Calculated properties

formula & space group & functional & result \\
\hline
BiCuF$_{6}$ & No. 225 & r2SCAN+U & electron occupation of the 6s subshell per bismuth atom 1.8; mean energy of the filled bismuth 6s states measured from the valence band edge -7.30 eV; electron occupation of the 6p subshell per bismuth atom 0.8; mean energy of the filled bismuth 6p states measured from the valence band edge -4.63 eV; electron occupation of the 3d subshell per copper atom 8.7; mean energy of the filled copper 3d states measured from the valence band edge -5.29 eV \\
Sr$_{2}$YbReO$_{6}$ & No. 225 & r2SCAN & electron occupation of the 2p subshell per oxygen atom 5.0; O 2p-band center vs. E$_{F}$ (occupied states) -4.84 eV \\
EuSb2F12 & C2 & r2SCAN+rVV10 & electron occupation of the 4f subshell per europium atom 6.9 \\
Sr3Ca2P3 & P63/mcm & r2SCAN+rVV10 & electron occupation of the 3p subshell per phosphorus atom 4.9; mean energy of the filled phosphorus 3p states measured from the valence band edge -2.14 eV \\
BaCuPuSe$_{3}$ & No. 63 & r2SCAN+rVV10 & electron occupation of the 5p subshell per barium atom 6.0; mean energy of the filled barium 5p states measured from the valence band edge -13.70 eV; electron occupation of the 3d subshell per copper atom 9.7; mean energy of the filled copper 3d states measured from the valence band edge -2.51 eV; electron occupation of the 6d subshell per plutonium atom 2.2; electron occupation of the 5f subshell per plutonium atom 5.4 \\
RbMnOSe & Pmmn & r2SCAN & electron occupation of the 4p subshell per rubidium atom 6.0; Rb 4p-band center vs. E$_{F}$ (occupied states) -11.90 eV; electron occupation of the 3d subshell per manganese atom 5.2; Mn 3d-band center vs. E$_{F}$ (occupied states) -3.33 eV; electron occupation of the 2p subshell per oxygen atom 5.2; O 2p-band center vs. E$_{F}$ (occupied states) -4.75 eV \\
Sr$_{6}$TaO$_{8}$ & No. 225 & r2SCAN & electron occupation of the 5d subshell per tantalum atom 2.4; mean energy of the filled tantalum 5d states measured from the valence band edge -7.06 eV; electron occupation of the 2p subshell per oxygen atom 5.2; mean energy of the filled oxygen 2p states measured from the valence band edge -5.48 eV \\
Tl2MnSiS4 & P-1 & r2SCAN+rVV10 & electron occupation of the 6s subshell per thallium atom 1.9; mean energy of the filled thallium 6s states measured from the valence band edge -4.32 eV; electron occupation of the 6p subshell per thallium atom 0.9; electron occupation of the 3d subshell per manganese atom 5.3; mean energy of the filled manganese 3d states measured from the valence band edge -2.49 eV; electron occupation of the 3p subshell per silicon atom 2.2 \\
CaMn$_{5}$O$_{7}$ & No. 11 & r2SCAN+U & electron occupation of the 3d subshell per manganese atom 5.1; mean energy of the filled manganese 3d states measured from the valence band edge -3.47 eV; electron occupation of the 2p subshell per oxygen atom 5.2; mean energy of the filled oxygen 2p states measured from the valence band edge -3.94 eV \\
Yb2MnH6 & Fm-3m & r2SCAN & electron occupation of the 5d subshell per ytterbium atom 1.8; Yb 5d-band center vs. E$_{F}$ (occupied states) -4.23 eV; electron occupation of the 4f subshell per ytterbium atom 13.5; Yb 4f-band center vs. E$_{F}$ (occupied states) -0.99 eV; electron occupation of the 3d subshell per manganese atom 6.2; Mn 3d-band center vs. E$_{F}$ (occupied states) -1.13 eV \\
Li$_{2}$MgPaS$_{4}$ & No. 119 & r2SCAN & electron occupation of the 6d subshell per protactinium atom 2.5; electron occupation of the 5f subshell per protactinium atom 1.9; mean energy of the filled protactinium 5f states measured from the valence band edge -1.39 eV; electron occupation of the 3p subshell per sulfur atom 4.9; mean energy of the filled sulfur 3p states measured from the valence band edge -3.72 eV \\
Na4TlCe3S8 & R-3m & r2SCAN & electron occupation of the 4f subshell per cerium atom 1.1; Ce 4f-band center vs. E$_{F}$ (occupied states) -0.58 eV \\
Cs$_{6}$TlTe$_{4}$ & No. 186 & r2SCAN+rVV10 & electron occupation of the 5p subshell per cesium atom 6.0; mean energy of the filled cesium 5p states measured from the valence band edge -9.48 eV; electron occupation of the 6s subshell per thallium atom 1.7; mean energy of the filled thallium 6s states measured from the valence band edge -5.47 eV; electron occupation of the 6p subshell per thallium atom 1.5; electron occupation of the 5s subshell per tellurium atom 1.8 \\
Co$_{2}$MnO$_{6}$ & No. 12 & r2SCAN+U+rVV10 & electron occupation of the 3d subshell per cobalt atom 6.9; mean energy of the filled cobalt 3d states measured from the valence band edge -3.56 eV; electron occupation of the 3d subshell per manganese atom 4.8; mean energy of the filled manganese 3d states measured from the valence band edge -3.78 eV; electron occupation of the 2p subshell per oxygen atom 4.8; mean energy of the filled oxygen 2p states measured from the valence band edge -2.96 eV \\
SrBiTeO$_{6}$ & No. 163 & r2SCAN & electron occupation of the 5p subshell per tellurium atom 1.2; mean energy of the filled tellurium 5p states measured from the valence band edge -6.17 eV; electron occupation of the 2p subshell per oxygen atom 5.0; mean energy of the filled oxygen 2p states measured from the valence band edge -3.29 eV \\
Zr$_{6}$BCl$_{14}$ & No. 64 & r2SCAN & electron occupation of the 4d subshell per zirconium atom 2.7; electron occupation of the 2p subshell per boron atom 2.6; mean energy of the filled boron 2p states measured from the valence band edge -2.17 eV; electron occupation of the 3p subshell per chlorine atom 5.4; mean energy of the filled chlorine 3p states measured from the valence band edge -4.34 eV \\
FrCuMnF$_{6}$ & No. 2 & r2SCAN+U & electron occupation of the 3d subshell per copper atom 9.1; mean energy of the filled copper 3d states measured from the valence band edge -1.98 eV; electron occupation of the 3d subshell per manganese atom 4.8; mean energy of the filled manganese 3d states measured from the valence band edge -4.10 eV; electron occupation of the 2p subshell per fluorine atom 5.7; mean energy of the filled fluorine 2p states measured from the valence band edge -4.31 eV \\
U$_{2}$Cu$_{4}$As$_{5}$ & No. 139 & r2SCAN & electron occupation of the 6d subshell per uranium atom 2.7; electron occupation of the 5f subshell per uranium atom 3.0; U 5f-band center vs. E$_{F}$ (occupied states) -0.78 eV; electron occupation of the 3d subshell per copper atom 9.7; Cu 3d-band center vs. E$_{F}$ (occupied states) -3.27 eV; electron occupation of the 4s subshell per arsenic atom 1.5 \\
Rb$_{8}$I$_{4}$Br$_{3}$ & No. 12 & r2SCAN+rVV10 & electron occupation of the 4p subshell per rubidium atom 6.0; mean energy of the filled rubidium 4p states measured from the valence band edge -12.98 eV; electron occupation of the 5p subshell per iodine atom 5.8; mean energy of the filled iodine 5p states measured from the valence band edge -4.09 eV; electron occupation of the 4p subshell per bromine atom 5.8; mean energy of the filled bromine 4p states measured from the valence band edge -4.40 eV \\
CsTeF$_{6}$ & No. 166 & r2SCAN & electron occupation of the 2p subshell per fluorine atom 5.5; mean energy of the filled fluorine 2p states measured from the valence band edge -4.88 eV \\
Ba$_{4}$AsSe$_{2}$ & No. 63 & r2SCAN+rVV10 & electron occupation of the 5p subshell per barium atom 6.0; mean energy of the filled barium 5p states measured from the valence band edge -14.32 eV; electron occupation of the 4s subshell per arsenic atom 1.8; mean energy of the filled arsenic 4s states measured from the valence band edge -9.77 eV; electron occupation of the 4p subshell per arsenic atom 4.9; mean energy of the filled arsenic 4p states measured from the valence band edge -1.80 eV \\
Mn$_{3}$In$_{2}$O$_{8}$ & No. 2 & r2SCAN+U & electron occupation of the 2p subshell per oxygen atom 5.0; O 2p-band center vs. E$_{F}$ (occupied states) -4.41 eV \\
K$_{4}$Ce$_{3}$InSe$_{8}$ & No. 166 & r2SCAN+rVV10 & electron occupation of the 4f subshell per cerium atom 1.2; Ce 4f-band center vs. E$_{F}$ (occupied states) -0.29 eV \\
BaBiF$_{6}$ & No. 132 & r2SCAN & electron occupation of the 5p subshell per barium atom 5.9; mean energy of the filled barium 5p states measured from the valence band edge -10.25 eV; electron occupation of the 6s subshell per bismuth atom 1.5; mean energy of the filled bismuth 6s states measured from the valence band edge -7.78 eV; electron occupation of the 6p subshell per bismuth atom 0.9; mean energy of the filled bismuth 6p states measured from the valence band edge -4.76 eV \\